| Compound | Symmetry | System | Method | Result |
|---|---|---|---|---|
| Au$_2$Rb$_6$Se | No. 71 | (100) surface | r²SCAN+rVV10 | surface energy 0.24 J/m² |
| Hf$_3$Ca$_4$O$_{10}$ | No. 64 | - | r²SCANh | net magnetic moment 0.00 μB per atom |